Computed values

- TaNiAs (#62): RPBE (remark: +2.54 eV on another face) E_ads of OOH (RPBE) 2.13 eV
- vasilite (Pd16S7), (110) slab, slab: large: RPBE E_ads of OOH (RPBE) 3.798 eV